Calculated properties

| Crystal | Symmetry | Case | Method | Remark | Result |
|---|---|---|---|---|---|
| amorphous In-Ga-Zn-O (In:Ga:Zn = 5:1:6) | - | Zn atom (bonded to 4 O; 3.66 Å from the defect) at an O vacancy (charge 0; the missing O was bonded to 3 In and 1 Zn; nearest metals Zn at 1.6 Å, In at 2.1 Å, In at 2.3 Å, In at 2.8 Å and In at 2.9 Å) | HSE06 on r2SCAN geometries | such values missed their lab check; a learned potential made the glass; the sign means little, as η is near 1 | ⁶⁷Zn C_Q -18.2 MHz |
| amorphous gallium-zinc oxide (1:5 Ga:Zn) | - | O atom (neighbours Ga at 1.79 Å (which has 4 O), Zn at 1.91 Å (4 O), Zn at 1.93 Å (4 O); 2.53 Å from the defect) at interstitial H (charge -1; as H on metal; nearest metals Zn at 1.6 Å, Zn at 1.7 Å, Zn at 2.5 Å, Zn at 3.0 Å and Ga at 3.0 Å) | r2SCAN | not checked against measurements; a learned potential made the glass; usually not the lowest form at this charge; includes a lasting rearrangement of the glass; without the cell's charged background, about 0.2 eV higher per unit of positive charge; with the core hole its sign may differ | initial-state contribution to the O 1s binding energy shift from the average over O atoms in the defect-free film -0.84 eV; initial-state O 1s core-level binding energy shift relative to the same atom in the defect-free structure -1.24 eV |
| migration of the N atom deeper into Ir at its (100) surface | - | nitrogen at 1.7 atoms per nm², moving from its lowest energy minimum at depths up to 2.15 Å to its lowest at depths of 2.15 to 4.3 Å | RPBE on rescaled rev-vdW-DF2 geometries | not checked against measurements; the real surface reconstructs, unlike this one; the saddle leads to a state with a displaced host atom; not the effective barrier, as the route passes a lower minimum that would trap the atom | ETS − EIS without zero-point energy 2.19 eV |
| bare rutile TiO2(110) | - | ordered monolayer of the phosphonic acid C11H25O4P (R-PO(OH)2 → RPO3H* + H*, R = 11-hydroxyundecyl, H* on a surface anion), 3.49 molecules per nm², 2 per cell | rev-vdW-DF2 | this kind of calculation missed its lab check; sensitive to the slab's thickness; such tilts were far too large; protons moved, so the layer isn't quite the equation's product | tail tilt ⟨θ⟩ from the surface normal 52 degrees |
| clean (110) surface of copper | - | Si atom (in ClH2Si; bonded to 2 H and Cl, and to 5 Cu of the surface) of the adsorbed product of the step SiH2Cl2 → SiH2Cl* + Cl*, adsorbed at a surface density of 0.93 × 10¹⁴ per cm² | RPBE ΔSCF on r2SCAN+rVV10 geometries | its lab check passed, but had no case like this; the product may have lower forms | Si 2p3/2 binding energy (referenced to the Fermi level, calibrated to one measured line) 100.68 eV |
| W2C | P-31m | Ir migration by the interstitial mechanism | r2SCAN | - | Bader charge on Ir at the saddle point -0.74 e; magnetic moment of Ir at the transition state 0 μ_B; saddle-point relaxation volume 16.0 Å^3; shortest Ir-C interatomic distance at the saddle point 2.24 Å; shortest Ir-W interatomic distance at the saddle point 2.36 Å |
| non-crystalline In2O3 | - | In atom (bonded to 6 O; to 5 O without the defect; 3.44 Å from the defect) at an O vacancy holding two H (charge 0; as two H on metals; the missing O was bonded to 3 In; nearest metals In at 2.2 Å, In at 2.3 Å, In at 2.4 Å, In at 3.2 Å and In at 3.2 Å) | r2SCAN | such values missed their lab check, which had only other elements; a learned potential made the glass | C_Q (e²qQ/h) of ¹¹⁵In 252 MHz; EFG asymmetry parameter η 0.70 |
| Ti(N(CH3)2)2Cl2 adsorbed on Si-terminated C54-TiSi2(111) precovered with 8.8 Si per nm² | - | surface cell area 1.36 nm² | rev-vdW-DF2 | this method missed its lab check on clean surfaces | Ead (negative = bound) -0.86 eV |
| CoCp2 adsorbed on Si0.5Ge0.5(100), with OH on each dimer's Si and H on its Ge, on alternate sides of the row | - | coverage 0.82 per nm², intact | rev-vdW-DF2//r2SCAN+rVV10 | not checked against measurements; one random arrangement of the alloy | energy of adsorption, negative when adsorption is favorable -0.69 eV |
| aqueous Si–N hydrolysis of the SiF3-N(SiH3)2 cluster model of SiN_x with water as the attacking species | - | associative mechanism, in pure water, 2 extra water molecules treated explicitly | ωB97M-V/SMD//B3LYP-D4 | this method missed its lab check | free energy of the pre-reaction complex with respect to the isolated reactants at 25 °C 26.6 kJ/mol; relative Gibbs energy of TS1 (Si-O formation, 25 °C, separated reactants taken as zero) 29.2 kJ/mol; free energy of intermediate 1 (adduct) at 25 °C with respect to the separated reactants 7.4 kJ/mol; Gibbs free energy of TS2 (Si–O bond formation) relative to the separated reactants at 25 °C 39.8 kJ/mol; G(INT2, adduct) − G(separated reactants) at 25 °C 26.5 kJ/mol; free energy of the third transition state (Si-O bond breaking with hydrogen transfer) with respect to the isolated reactants at 25 °C 40.9 kJ/mol |
| α-cristobalite SiO2(101) with 4.9 single silanols per nm² | - | gain peak (mostly the O-H stretch of OH bonded to Hf; the 3rd highest in wavenumber of 3 such) in the infrared difference spectrum (after less before, reacting groups only, field normal to the surface, 20 cm-1 line width) of the step O-Hf(C5H5)(OH)2* + H2O → O-Hf(OH)3* + CpH (earlier: HfCp(NMe2)3 binds at O-H and loses NMe2 as HNMe2, then H2O replaces the grafted group's NMe2 with OH, releasing HNMe2 (twice)), 1.6 nm² cell | r2SCAN+rVV10 | not checked against measurements; the product may have lower forms | increase in IIR per cell, reported as one line of the same peak amplitude 14 km/mol |
| Al0.75Sc0.25N in the flat-layer P6_3/mmc-type hexagonal structure (planarity imposed), cation sites 6.25% occupied by Si and 2.08% vacant for charge neutrality | - | εxx = εyy = +2% referred to the wurtzite phase's (0001) plane, one SQS realization, Al32Sc12Si3N48 | r2SCAN+rVV10 | - | effective coordination number of aluminum 3.9; mean bond length at Al sites 1.898 Å; effective coordination number of scandium 4.6; mean bond length at Sc sites 2.065 Å; effective coordination number of silicon 3.4; mean bond length at Si sites 1.739 Å |
| the aqueous oxidation of the Si-Ge bond of SiH2-Ge on an edge of a ten-atom cage cut from silicon and capped with H, as on a (100) face, with Si elsewhere (a cluster model of SiGe) by HO2⁻ | - | 3 further explicit waters, etchant at 1 mol/L, multistep oxidation | LC-ωPBE-D3(BJ)/SMD//B3LYP-D4 | this method missed its lab check; the change with temperature is unreliable; ωB97M-V's barriers for Ge and SiGe are far above those from measured etch rates | log10 k (Eyring, per bond, k in s⁻¹, 80 °C, 1 M etchant) -0.8 |
| MgZnO2 | Pmc21 | interstitial silicon atom (Si_i), chemically ordered alloy | HSE06 | this charge state isn't settled | nearest-neighbor Si-O distance (charge state +4) 1.63 Å; nearest-neighbor Si-O distance (charge state +3) 1.63 Å; nearest-neighbor Si-O distance (charge state +2) 1.67 Å |
| hydrogen interstitial defect in amorphous In-Ga-Sn oxide of metal composition In:Ga:Sn = 1:1:1 | - | - | HSE06 | a learned potential made the glass; not checked against measurements; the RPA puts such levels lower in energy; some of its traps are shallow in r2SCAN, and may ionise in a larger cell | standard deviation among sites of the thermodynamic charge transition level (+1/-1) 0.24 eV; site-to-site variation (standard deviation) of the +1/-1 level, after any energetically favourable hop at each charge 0.24 eV |
| reaction Rh(MeCp)(chd)* → Rh(cyclo[C(CH2)CHCHCHCH])(chd)* + H* on Rh(211) precovered with 7.9 NH per nm² | - | 1.78 nm² cell, chd: 1,3-cyclohexadiene | rev-vdW-DF2 | - | C-H separation at the saddle point for the dissociating bond 1.56 Å; ν‡ (magnitude of the imaginary frequency, fixed slab) 961 cm-1; Bader charge on the adsorbate in the transition state (net) -0.10 e; ZPE correction to the forward barrier -0.13 eV |
| diamond (C) | - | oxygen–tin complex (OC–SnC), charge +1, spin 1/2, about Cs symmetry, nucleus: C with 4 C at 1.53 to 1.54 Å, 3.7 Å from the atom with the most spin, mean of 2 alike | r2SCAN on HSE06 geometries | - | atomic spin population (Voronoi partitioning) 0.011 electrons |
| zircon-type HfSiO4 | - | lanthanum–vacancy complex (LaHf–VO), charge -1, atom: Hf with 7 O at 2.07 to 2.26 Å, 2.3 Å from the defect | r2SCAN | the vacancy's electrons may be shared out unevenly | QTAIM atomic charge of Hf in the ground state 2.63 e; Bader charge difference Δq of Hf (defective minus pristine crystal) -0.11 e |
| N vacancy near the SiO2/polar-GaN interfaces | - | 3.2 Å into GaN from interface 2, N-face GaN (000-1) / SiO2, 4-fold Ga coordination | HSE06 | one site in one model; a metastable level; this method missed its lab check | thermodynamic charge-state transition energy (0/-1) measured from the valence band top of amorphous SiO2 3.98 eV; trap depth below the conduction band of amorphous SiO2, 0/-1 transition 3.49 eV |
| Re | P63/mmc | free-standing 0.48 nm diameter [10-10] nanowire, 6 atoms per repeat | RPBE on rescaled r2SCAN geometries | functionals differ widely on its moments | Fermi-level DOS per atom 1.23 states/(eV atom) |
| Ru | P63/mmc | Cu-B pair (Cu on Ru's site and interstitial B), 96-site supercell, 4.49 Å apart, sharing 1 host neighbour, B beside 6 Ru | PBEsol on rescaled r2SCAN geometries | not checked against measurements | E_bind (> 0 attractive, < 0 repulsive) 0.043 eV |
| baddeleyite (ZrO2) | - | tantalum–oxygen complex (Ta_Zr–O_i), charge-state-specific ground-state geometry | HSE06 | not checked against measurements | E_f(strained) − E_f(unstrained) for q = -1 at EF = E_VBM, hydrostatic ΔV/V0 = -1.5% -55 meV; E_f(strained) − E_f(unstrained) for q = -1 at EF = E_VBM, hydrostatic ΔV/V0 = +1.5% 74 meV; ΔE_form (-2% biaxial strain, (001) plane, q = -1, EF at VBM) -116 meV; ΔE_form (+2% biaxial strain, (001) plane, q = -1, EF at VBM) 186 meV; formation energy relative to the unstrained crystal at -1% strain under [100] uniaxial stress, charge -1, Fermi energy at the valence band edge -59 meV; formation energy relative to the unstrained crystal at +1% strain under [100] uniaxial stress, charge -1, Fermi energy at the valence band edge 71 meV |
| amorphous indium-zinc oxide (1:1 In:Zn) | - | In atom (neighbours O at 2.15, 2.20, 2.20, 2.25, 2.25 and 2.26 Å; nearest metal Zn at 2.99 Å; 5.7 Å from the defect) at an O vacancy holding one H (charge 0; as H on metal; the missing O was bonded to 2 In and 1 Zn; nearest metals Zn at 1.9 Å, In at 2.1 Å, In at 2.9 Å, In at 3.2 Å and In at 3.4 Å) | r2SCAN | not checked against measurements; a learned potential made the glass; it may ionize in a larger cell; this method's Ga and In couplings were 30 to 70% too small in two measured radicals; the isotropic part lacks core polarization; this form is never the stable one in HSE06 | A_iso(¹¹⁵In) 79.3 MHz; principal value of A(¹¹⁵In) with the smallest magnitude 78.6 MHz; middle eigenvalue of the In-115 hyperfine matrix (ordered by magnitude) 78.9 MHz; ¹¹⁵In hyperfine interaction along the principal axis of strongest coupling 80.4 MHz |
| W at an Al site of the [-111] Σ7 (321) symmetric tilt grain boundary in RuAl with the CsCl structure | - | 1 solute atom per 1.00 nm² | RPBE | not checked against measurements | solute-induced change in the work of separation per solute atom in the Rice-Wang model, lowest-energy site on either fracture surface (negative = embrittling) -0.18 eV |
| gas-phase dissociative ionization e⁻ + GaMe3(SMe2) → GaMe2(SMe2) + CH3⁺ + 2 e⁻ | - | - | CCSD(T)//ωB97X-D3(BJ) | not checked against measurements | thermochemical threshold at 0 K 13.11 eV |
| Mo(C6H6)2 adsorbed on Mo(321) | - | - | rev-vdW-DF2 | this method missed its lab check on binding energies; an adsorbate's ring lies on the surface, and has nearly left its metal | harmonic-oscillator adsorption free energy at 10 Pa, 200 °C -4.16 eV; harmonic-oscillator adsorption free energy at 10 Pa, 300 °C -3.89 eV; harmonic-oscillator adsorption free energy at 10 Pa, 400 °C -3.63 eV |
| thermal ALD of TiN on N/Ti-terminated TiN(100) from Ti(N(CH3)2)3Cp, then H2, then NH3 | - | doses: 10 Pa for 2 s then 100 Pa for 10 s then 100 Pa for 10 s, with 5 s purges | a mean-field microkinetic model on r2SCAN+rVV10//rev-vdW-DF2 (worse than guessing on published processes) | this model missed its lab check; the model lacks some of a nitride's states, so a lack of growth may be false; growth from the precursor alone may be false; the model has no sink for the precursor's carbon, so any that stays limits growth; no sign that the precursor is stable | maximum ALD window temperature in a 50–400 °C scan 400 °C |
| amorphous indium-zinc oxide (1:2 In:Zn) | - | O atom (bonded to 2 In and 2 Zn; 3.00 Å from the defect) at an O vacancy (charge 0; the missing O was bonded to 2 In and 2 Zn; nearest metals In at 1.5 Å, Zn at 1.9 Å, Zn at 2.4 Å, In at 2.5 Å and Zn at 2.9 Å) | r2SCAN | not checked against measurements; a learned potential made the glass; includes a lasting rearrangement of the glass; with the core hole its sign may differ | initial-state contribution to the O 1s binding energy shift from the average over O atoms in the defect-free film 0.00 eV; initial-state O 1s core-level binding energy shift relative to the same atom in the defect-free structure 0.14 eV |
| the aqueous cleavage of the B-N bond of B(NH2)2-NHB(NH2)2 (a cluster model of boron nitride) by F⁻ | - | 3 further explicit waters, etchant at 1 mol/L, associative path | DLPNO-CCSD(T)/CBS//B3LYP-D4 plus ωB97M-V/SMD solvation | this method missed its lab check | relative Gibbs energy of the post-reaction complex (25 °C, separated reactants as zero) 55.4 kJ/mol |
| H transfer to the surface (AlH(CH3)2* → Al(CH3)2* + H*) on the Al-terminated Al3Ti(110) slab with a preadsorbed I layer of 6.4 atoms nm⁻² | - | surface cell area 1.4 nm² | rev-vdW-DF2 | this method missed its lab check on clean surfaces' barriers; the layer has a lower arrangement that the search missed; the barrier may be far too high, as the path may not begin at the reactant's lowest pose; counts from the reactant's rearranged layer; the top may be too high, as its layer is in a higher form than the reactant's; any barrier to entering the layer is left out | apparent activation energy relative to the gas-phase reactant -0.62 eV |
| Hf-site Fe in free-standing 1T-HfSe2 single layer | - | - | rev-vdW-DF2 | depends on the cell's size; not checked against measurements | formation energy when neutral (from bcc Fe and hcp Hf) 4.49 eV |
| gaseous Mo(CO)4(SMe2) | - | name: tetracarbonyl(dimethyl sulfide)molybdenum | binary-encounter-Bethe (BEB) theory on G0W0 levels//ωB97X-D3(BJ) | not checked against measurements | total electron-impact ionization cross section at 50 eV 27.1 Å²; total electron-impact ionization cross section at 70 eV 29.0 Å²; total electron-impact ionization cross section at 100 eV 28.5 Å²; total electron-impact ionization cross section at 200 eV 23.1 Å²; total electron-impact ionization cross section at 500 eV 13.8 Å²; total electron-impact ionization cross section at 1000 eV 8.46 Å² |